Calculated properties

1. SnGeO4 (space group I41md, #109): r²SCAN mean onsite force constant of the tin atoms 473 N/m, mean onsite force constant of the germanium atoms 368 N/m, mean onsite force constant of the oxygen atoms 267 N/m
2. MgMn5Se6 (space group C2/m): r²SCAN mean onsite force constant of the magnesium atoms 61 N/m, mean onsite force constant of the manganese atoms 55 N/m, mean onsite force constant of the selenium atoms 85 N/m
3. beta-mercury sulfide (space group F-43m, #216): r2SCAN+rVV10 mean onsite force constant of the mercury atoms 67 N/m, mean onsite force constant of the sulfur atoms 113 N/m
4. barium azide (space group P21/m, #11): r²SCAN mean onsite force constant of the barium atoms 83 N/m, mean onsite force constant of the nitrogen atoms 691 N/m
5. zinc azide (space group C2, #5): r²SCAN mean onsite force constant of the zinc atoms 165 N/m, mean onsite force constant of the nitrogen atoms 722 N/m
6. BaZnCl4 (space group Pnna): r2SCAN+rVV10 mean onsite force constant of the barium atoms 73 N/m, mean onsite force constant of the zinc atoms 129 N/m, mean onsite force constant of the chlorine atoms 68 N/m
7. Al2Sr2GeO7 (space group P21, #4): r²SCAN mean onsite force constant of the strontium atoms 115 N/m, mean onsite force constant of the aluminum atoms 457 N/m, mean onsite force constant of the germanium atoms 613 N/m, mean onsite force constant of the oxygen atoms 259 N/m
8. LaCuOSe (space group P4/nmm): r²SCAN mean onsite force constant of the lanthanum atoms 180 N/m, mean onsite force constant of the copper atoms 34 N/m, mean onsite force constant of the oxygen atoms 139 N/m, mean onsite force constant of the selenium atoms 99 N/m
9. Cs2Mg(SCN)4·2H2O (space group C2/c, #15): r2SCAN+rVV10 mean onsite force constant of the cesium atoms 32 N/m, mean onsite force constant of the magnesium atoms 156 N/m, mean onsite force constant of the carbon atoms 761 N/m, mean onsite force constant of the oxygen atoms 588 N/m, mean onsite force constant of the nitrogen atoms 609 N/m, mean onsite force constant of the hydrogen atoms 278 N/m
10. PdSn (space group Pnma): r²SCAN mean onsite force constant of the palladium atoms 103 N/m, mean onsite force constant of the tin atoms 123 N/m
11. PdS2O6F2 (space group P-3): r2SCAN+rVV10 mean onsite force constant of the palladium atoms 203 N/m, mean onsite force constant of the sulfur atoms 1251 N/m, mean onsite force constant of the oxygen atoms 395 N/m, mean onsite force constant of the fluorine atoms 222 N/m
12. SnFeCo2O6 (space group R3, #146): r2SCAN+U mean onsite force constant of the cobalt atoms 311 N/m, mean onsite force constant of the iron atoms 235 N/m, mean onsite force constant of the tin atoms 393 N/m, mean onsite force constant of the oxygen atoms 221 N/m